First-principles data

| formula | symmetry | system | functional | remark | ¹⁷O principal hyperfine coupling constant (smallest in magnitude) [MHz] | ¹⁷O principal hyperfine coupling constant (middle by magnitude) [MHz] | principal component of A(¹⁷O) with the largest absolute value [MHz] | core contribution to the ¹⁷O Fermi contact term [MHz] |
|---|---|---|---|---|---|---|---|---|
| monoclinic HfO2 | P21/c | Rh on Hf's site, charge 0, spin 1/2, about C1 symmetry, nucleus: O with 1 Rh at 2.09 Å and 3 Hf at 2.17 to 2.27 Å, 2.09 Å from the atom with the most spin | DFT-HSE06 | - | -4.56 | -5.66 | -30.9 | 5.93 |
| HfZrO4 | Pc | Al on Zr's site next to interstitial H, polar orthorhombic phase, Hf and Zr in alternate (001) planes, charge +1, spin 1/2, about C1 symmetry, nucleus: O with 1 Zr at 2.04 Å, 1 Hf at 2.11 Å and 1 O at 2.28 Å, with the most spin | DFT-HSE06 | a lower, rearranged state exists | 52.5 | 54.1 | -240 | 84.2 |